compound & symmetry & system & theory & remark & result \\
\hline
the reaction Me-amd* + NH3* → HMe-amd* + NH2* on Ni(111) & - & HMe-amd: N,N'-dimethylacetamidine, Me-amd: N,N'-dimethylacetamidinate & RPBE//rev-vdW-DF2 & not checked against measurements & surface reaction energy ΔE, each adsorbate in its own cell 0.68 eV \\
CH$_2$OH(ads) → CH$_2$(ads) + OH(ads) on mixed-terminated (N/Ti) TiN(100) & - & - & RPBE//rev-vdW-DF2 & - & forward barrier E$_a$,fwd, referenced to the adsorbed reactant 0.74 eV \\
HfBr3 adsorbed on Si-terminated HfSi(210) (axes b < c < a) & - & - & detailed balance with unit sticking on RPBE//rev-vdW-DF2 & the same calculation in rev-vdW-DF2 missed its lab check on binding energies & log10(k$_d$/s⁻¹) for desorption at 200 °C -8.4; log10(k$_d$/s⁻¹) for desorption at 300 °C -3.8; log10(k$_d$/s⁻¹) for desorption at 400 °C -0.7 \\
amorphous phase of InGaZnO$_4$ (270 K/ps quench) & - & O atom (bonded to 2 In and 2 Zn; 2.52 Å from the defect) at an O vacancy holding one H (charge +1; as H on metal; the missing O was bonded to 2 In, 1 Ga and 1 Zn; nearest metals Ga at 1.8 Å, Zn at 2.2 Å, In at 2.6 Å, In at 2.8 Å and Ga at 3.3 Å) & LAK on r2SCAN geometries & such values missed their lab check; a learned potential made the glass & ¹⁷O QCC (C_Q) 4.91 MHz \\
gas-phase reaction BMe2(OiPr) → BMe2(OH) + propene & - & - & ωB97M-V//PBE0-D3(BJ) & not checked against measurements & heat of reaction at 298 K (ΔH, negative if exothermic) 62.9 kJ/mol; ΔG (298 K, 1 bar) 11 kJ/mol; ΔG (500 K, 1 bar) -25 kJ/mol; ΔG (700 K, 1 bar) -60 kJ/mol \\
HfN & Fm-3m, cubic & Ag diffusing by the vacancy mechanism, Hf-site substitutional–vacancy pair, vacancy also on the Hf site & HSE06 on r2SCAN geometries & not checked against measurements; a hybrid on so coarse a k-mesh is unreliable in a metal; activation energies built on it missed their lab check & activation energy for migration in three dimensions 3.78 eV \\
amorphous 1:3:2 indium-gallium-zinc oxide & - & O atom (neighbours Ga at 1.83 Å (which has 3 O), Zn at 1.88 Å (5 O), In at 2.25 Å (6 O); 2.89 Å from the defect) at an O vacancy (charge +1; the missing O was bonded to 2 Ga and 1 Zn; nearest metals Ga at 1.7 Å, Ga at 1.7 Å, Zn at 2.6 Å, Ga at 3.3 Å and Zn at 3.5 Å) & HSE06 on r2SCAN geometries & a learned potential made the glass; this form is never the stable one in HSE06 & site-projected s spin magnetisation (PAW sphere) 0.004 electrons; p component of the local spin magnetization in the PAW sphere 0.045 electrons \\
amorphous SiBCN with 8% H (modelled as Si28B24N54C8H10) & - & reaction Si-N + H2 → Si-H + H-N of one molecule with one Si-N bond, at one 1.9 Å bond picked for a low product, with the attacked Si bonded to 3 N and 1 C, and the leaving N to 1 B and 2 Si at angles of 103° and 154° to the bond & r2SCAN on r2SCAN+rVV10 geometries & barely checked against measurements; the glass is a bond-switching model; other bonds change too; this glass's gap and easiest reactions may be those of defects; probably about 0.2 eV too low, to judge by coupled cluster on molecules & E(TS) − E(free molecule) − E(empty glass) 1.74 eV; energy barrier relative to the most stable pre-reaction complex at the bond 0.08 eV \\
elementary step CH$_2$C(OH)CHCO* + * → CH$_2$C(O)CHCO* + H* on Ru(0001) & - & - & optB88-vdW//rev-vdW-DF2 & not checked against measurements & surface reaction energy ΔE, each adsorbate in its own cell -0.54 eV \\
SiO$_2$ on fully strained Si$_{0.75}$Ge$_{0.25}$(110) (a$_∥$ = a_Si) & - & Si dangling bond (backed by three Si, a centre of the Pb family) near the interface, 0.9 Å into the Si0.75Ge0.25 from interface 1, total charge 0, reaction: Si• + H2O → Si-OH + H & r2SCAN+rVV10 + transition-state theory with a kT/h prefactor & one path at one site in one model; the bonds that change differ from those named; the released atom ends up bonded, not free; not checked against measurements & zero-point-corrected log10 of the reverse reaction rate in s⁻¹ at 125 °C 4.9; zero-point-corrected log10 of the reverse reaction rate in s⁻¹ at 400 °C 8.4 \\
wurtzite AlN doped with 8.33% B on the cation sites & - & (0001) film, +2% biaxial strain, one Al$_{44}$B$_4$N$_{48}$ SQS & DFT (LDA) & not checked against measurements & a-axis length 3.107 Å; cell parameter c 4.813 Å \\
monoclinic HfO2 & P21/c & Si on Hf's site next to interstitial O, charge +1, spin 1/2, about C1 symmetry, nucleus: O with 3 Hf at 2.04 to 2.10 Å, 2.51 Å from the atom with the most spin & r2SCAN on HSE06 geometries & - & ¹⁷O NQCC 2.30 MHz; Voronoi spin population of the atom 0.029 electrons \\
the gas-phase reaction SiF2 → SiF + F & - & - & a collision-limit estimate on ωB97M(2)//PBE0-D3(BJ) with Lindemann falloff & not checked against measurements & log10 of an upper bound on the rate constant in s⁻¹ at 300 °C, in 100 Pa of N$_2$ -48.2 \\
single gas-phase pair of neutral Li and Re atoms & - & lowest potential curve found, separated-atom asymptote set to zero & scalar-relativistic PBE0 & not checked against measurements; lacks spin-orbit coupling, which matters here & interatomic potential energy U(r) at r = 1.3 Å 8.239 eV; interatomic potential energy U(r) at r = 1.4 Å 5.982 eV; interatomic potential energy U(r) at r = 1.5 Å 4.519 eV; interatomic potential energy U(r) at r = 1.6 Å 3.061 eV; interatomic potential energy U(r) at r = 1.8 Å 1.159 eV; interatomic potential energy U(r) at r = 2 Å 0.115 eV \\
HfCl$_4$ on the hydroxylated (111) surface of cubic bixbyite In$_2$O$_3$, 3.4 bridging OH nm⁻² & - & associative (non-dissociative) adsorption at 0.56 nm⁻² & rev-vdW-DF2//r2SCAN+rVV10 & not checked against measurements; at best metastable, as a reacted form is lower in r2SCAN+rVV10; a bond of the surface opens & energy of adsorption, negative when adsorption is favorable -2.41 eV \\
elementary step CH$_3$CHOH* + * → CH$_3$CHO* + H* on Cu(111) & - & - & optB88-vdW//rev-vdW-DF2 & not checked against measurements & surface reaction energy ΔE, each adsorbate in its own cell -0.31 eV \\
the gas-phase ion-pair formation e⁻ + MgCl(OiPr) → MgCl⁻ + OiPr⁺ (rearranged) + e⁻ & - & - & r2SCAN-D4//ωB97X-D3(BJ) & not checked against measurements & thermochemical threshold at 0 K 8.14 eV \\
polar orthorhombic (Pca21) HfO$_2$ with Sc on 12.5% of the cation sites and compensating vacancies on 3.12% of the O sites & - & (111) film, +2% biaxial strain, Hf$_{28}$Sc$_4$O$_{62}$ SQS cell, single domain, axis 1 = long axis, axis 3 ∥ P (fluorite reference) & DFT (PBEsol) & not checked against measurements & elastic tensor component C$_{44}$ 67 GPa; elastic tensor component C$_{55}$ 64 GPa; elastic tensor component C$_{66}$ 98 GPa \\
lone Mo adatom on the Co-alloyed W(110) surface, with Co in 25% of top-layer sites & - & - & transition-state theory on PBEsol & not checked against measurements; the added element's arrangement is assumed & single-path hopping rate in the most favourable direction at 25 °C 9.2e-12 s⁻¹; single-path hopping rate in the most favourable direction at 100 °C 5e-07 s⁻¹; single-path hopping rate in the most favourable direction at 250 °C 0.12 s⁻¹; single-path hopping rate in the most favourable direction at 400 °C 120 s⁻¹ \\
adsorbed N(CH$_3$)$_2$ layer on the Si-terminated (021) surface of C49-phase TiSi$_2$ (lattice constants a < c < b) & - & surface cell area 1.36 nm² & rev-vdW-DF2 & not checked against measurements & E$_f$/adsorbate (mean) at 0.7 per nm², gas references CH$_4$, NH$_3$ and H$_2$ 0.66 eV; E$_f$/adsorbate (mean) at 1.5 per nm², gas references CH$_4$, NH$_3$ and H$_2$ 0.69 eV; E$_f$/adsorbate (mean) at 2.2 per nm², gas references CH$_4$, NH$_3$ and H$_2$ 0.88 eV; E$_f$/adsorbate (mean) at 2.9 per nm², gas references CH$_4$, NH$_3$ and H$_2$ 0.98 eV; E$_f$/adsorbate (mean) at 3.7 per nm², gas references CH$_4$, NH$_3$ and H$_2$ 1.08 eV; E$_f$/adsorbate (mean) at 4.4 per nm², gas references CH$_4$, NH$_3$ and H$_2$ 1.17 eV \\
gaseous TaF5(SMe2) & - & name: (dimethyl sulfide)pentafluorotantalum & ωB97M-V without VV10//ωB97X-D3(BJ) & - & dipole moment 5.13 D \\
TiAlN2 & I41/amd & Ag on Ti's site, an ordered alloy & DFT (r2SCAN) & not checked against measurements & E$_{sol}$(Ag), μ_Ag = E$_{bulk}$(Ag), μ_Ti = E$_{bulk}$(Ti) 6.48 eV \\
Si-alloyed anatase TiO$_2$ with 3 Si on the Ti sublattice per 8 formula units & - & single quasi-random supercell, zero stress & HSE06 on r2SCAN+rVV10 geometries & the same calculation in r2SCAN+rVV10 missed its lab check; these methods wrongly put other TiO2 phases below rutile & total energy with respect to the rutile phase -18.2 meV per formula unit \\
a free-standing (101) film of 7 cation layers cut from polar orthorhombic (Pca21) ZrO2 & - & polar axis c, bare & one-shot HSE06 on r2SCAN+rVV10 orbitals and geometries & not checked against measurements; it may have no barrier to the lower form; only metastable; the k-mesh can miss a band edge & χ (bulk CBM, P⁺ surface) 1.21 eV; electron affinity from the bulk CBM at the negative polar surface 2.64 eV \\
single gas-phase pair of neutral He and V atoms & - & lowest potential curve found, separated-atom asymptote set to zero & scalar-relativistic MP2 & not checked against measurements & interatomic potential energy U(r) at r = 0.7 Å 47.49 eV; interatomic potential energy U(r) at r = 0.8 Å 30.64 eV; interatomic potential energy U(r) at r = 0.9 Å 19.82 eV; interatomic potential energy U(r) at r = 1 Å 12.75 eV; interatomic potential energy U(r) at r = 1.1 Å 8.116 eV; interatomic potential energy U(r) at r = 1.2 Å 5.040 eV \\
H-Si(100) (2×1, singly terminated dimer atoms) relative to a-SiO$_2$ at a surface OH coverage of 4.1 nm⁻² & - & initial uptake of bis(cyclopentadienyl)dihydridomolybdenum with no inhibitor, P$_{prec}$ = 10 Pa & transition-state theory on r2SCAN+rVV10 (no better than guessing on published processes) & this method missed its lab check on sticking probabilities; first steps on ideal surfaces, not a film's selectivity; one patch of a glass that a learned potential made; the limits are for a further step that takes 1 s or no time; the slab has a lower form; this approach missed its lab check on selectivity; uptake on H-terminated Si is rough; uptake on SiO2 may be too high & decadic logarithm of the rate of uptake on H-terminated Si normalised to that on SiO$_2$ (lower bound, 150 °C) -17.1; decadic logarithm of the rate of uptake on H-terminated Si normalised to that on SiO$_2$ (lower bound, 250 °C) -10.0; upper-bound log10 relative uptake rate on H-passivated Si with respect to SiO$_2$ at 150 °C -9.6; upper-bound log10 relative uptake rate on H-passivated Si with respect to SiO$_2$ at 250 °C -7.8 \\
dimerized Si(100)-(2×1) slab with one Si–NH$_2$ and one Si–H bond per dimer (all Si–NH$_2$ on the same side of the row) & - & band of the Si-N stretch of NH2 bonded to Si (mixed with the motion of the slab's own bonds; 3 modes per cell) at the reacting site before the step N-H* + MoO2Cl2 → N-MoO2Cl* + HCl, cell area 1.2 nm² & DFT (PBEsol) & - & mean length of the bonds involved in the stretch 1.751 Å \\
gas-phase reaction Y(OMe)3 + H2O → Y(OH)(OMe)2 + MeOH & - & - & transition-state theory on r2SCAN-D4//PBE0-D3(BJ) & not checked against measurements; the saddle lies below the separated products; the reactants first form a complex; the barrier from the reactants' complex may be much higher & decadic logarithm of the rate per molecule (s⁻¹) at T = 200 °C with 100 Pa of the co-reactant 6.6; decadic logarithm of the rate per molecule (s⁻¹) at T = 300 °C with 100 Pa of the co-reactant 6.7; decadic logarithm of the rate per molecule (s⁻¹) at T = 400 °C with 100 Pa of the co-reactant 6.8 \\
isolated Pt atom on substrate-free 1T-SnS$_2$ single layer with a cross-layer S vacancy pair on nearest-neighbour top and bottom sites & - & - & RPBE on r2SCAN+rVV10 geometries & not checked against measurements & out-of-plane migration barrier through the layer from the landing site 1.37 eV \\
oxygen loss from adsorbed CH$_2$C(O)CHC(CH$_2$)O (CH$_2$C(O)CHC(CH$_2$)O* → CH$_2$CCHC(CH$_2$)O* + O*) on the Ni/Si-terminated NiSi(010) slab with bulk axes b < a < c & - & - & harmonic transition-state theory on optB88-vdW//rev-vdW-DF2 & the same calculation in rev-vdW-DF2 missed its lab check on barriers & log10 of the forward rate coefficient in s⁻¹ at 200 °C -1.2; log10 of the forward rate coefficient in s⁻¹ at 300 °C 1.3; log10 of the forward rate coefficient in s⁻¹ at 400 °C 3.1; log10 of the reverse reaction rate per site in s⁻¹ at unit coverages and 300 °C -5.8 \\
gaseous AlMe2(nPr) & - & name: dimethyl(propyl)aluminium & ωB97M-V without VV10//ωB97X-D3(BJ) & not checked against measurements & isotropic static electronic polarizability 13.5 Å3 \\
α-cristobalite SiO2(101) with 4.9 single silanols per nm² & - & etch step (*O)2Si(OH)2 + H2O(g) + H2O(g) → (*O)Si(OH)3 + *OH + H2O(g) (H2O breaking the Si-O back bond, with a second H2O as the proton's relay; once the site has reacted with 1 H2O), 1.63 nm² cell & ωB97M-V//r2SCAN+rVV10 & r2SCAN+rVV10 missed its lab check on barriers; a higher saddle may lie on the way & reaction barrier with respect to the adsorbed reactant 1.33 eV; energy of the TS referenced to the separated reactants 0.06 eV; E$_a$,rev (from the adsorbed products) 0.79 eV \\